optB88-vdW//rev-vdW-DF2 run on Si3H8* → SiH3SiHSiH3* + H* step on CsCl-type RuSi(110) with Ru/Si termination and a CO precoverage of 6.2 nm⁻², 0.97 nm² cell (remark: the same calculation in rev-vdW-DF2 missed its lab check on clean surfaces' barriers; an adsorbed state may be short-lived; the barrier may be too high, as the path starts above the reactants' lowest state) finished: reverse activation barrier from the separately adsorbed products = 0.96 eV
ωB97M-V/SMD//B3LYP-D4 run on aqueous oxidation of the Si-Si bond of SiF3-SiH2CH3 (a cluster model of carbon-doped silicon) by H2O2, 3 further explicit waters, etchant at 1 mol/L, multistep oxidation (remark: this method missed its lab check) finished: Gibbs energy barrier at 25 °C (largest rise from the reactants or any minimum reached first) = 71.1 kJ/mol, log10 of the Eyring rate per bond in s⁻¹ (25 °C, 1 mol/L of etchant) = 0.3, log10 of the second-order Eyring rate constant per bond in L mol⁻¹ s⁻¹ (25 °C, dilute limit) = 0.3
PBEsol run on alpha-cristobalite SiO2 (101) surface carrying 4.9 × 10¹⁴ single silanols/cm², band of the rock of CH3 bonded to N (mixed with the antisymmetric N-C stretch of CH3 bonded to N; the 3rd highest in wavenumber of 3 such; 6 modes per cell) at the reacting site after the step Mg-O-H* + Hf(NMe2)4 → Mg-O-Hf(NMe2)3* + HNMe2 (earlier: MgCp2 binds at O-H and loses Cp as CpH, then H2O replaces the grafted group's Cp with OH, releasing CpH), 1.6 nm² cell (remark: such values missed their lab check in r2SCAN+rVV10; the product may have lower forms) finished: harmonic wavenumber (intensity-weighted mean) = 1037 cm-1
DD-PBE0 on HSE06 geometries run on zinc blende gallium arsenide, Zn substituting for Ga next to Si substituting for As (Zn_{Ga}–Si_{As}), charge -1, spin 1/2, about C3v symmetry, nucleus: Zn with 3 As at 2.43 Å and 1 Si at 2.55 Å, part of the defect, 2.55 Å from the atom with the most spin finished: quadrupole coupling eQVzz/h of ⁶⁷Zn = 15.3 MHz, net spin on the atom (in its Voronoi cell) = 0.122 electrons
PBEsol run on Pd at the Cu(111)/Ta-terminated rock-salt TaN(111) coincidence interface, one solute atom per 0.72 nm², matched at 13:9 surface cells, rotated by 13.9°, TaN strained by -2.3% and -2.3% (remark: the same calculation in r2SCAN missed its lab check; an idealized interface, with no sites tried inside the TaN; the partner has distorted; the conductor would break within itself first) finished: Rice-Wang change in the work of separation per solute atom (negative if embrittling) (solute on the TaN fracture surface) = -0.48 eV
G0W0@ωB97X-D3(BJ)//ωB97X-D3(BJ) run on gaseous ZrCp(NH2)3, name: triamido(cyclopentadienyl)zirconium (remark: not checked against measurements) finished: binding energy of occupied level 13 (counted from the highest, with levels of like energy grouped) = 24.9 eV, binding energy of occupied level 14 (counted from the highest, with levels of like energy grouped) = 27.0 eV, binding energy of occupied level 15 (counted from the highest, with levels of like energy grouped) = 36.0 eV
r2SCAN run on rutile titanium dioxide (space group #136), Ta substituting for Ti (Ta_{Ti}), charge +1, atom: O with 1 Ta at 1.97 Å and 2 Ti at 2.00 Å, 2.0 Å from the defect finished: Bader charge of O (ground state) = -1.20 e, change in the Bader charge of O (from the perfect crystal) = -0.03 e
RPBE//rev-vdW-DF2 run on the reaction Hf(cyclo[CCHCHCHCH])Cp(NH)Cl* → Hf(cyclo[CCHCHCHCH])(NH)Cl* + (Cp)* on Hf/N-terminated HfN(100) finished: activation barrier from the adsorbed reactant = 1.82 eV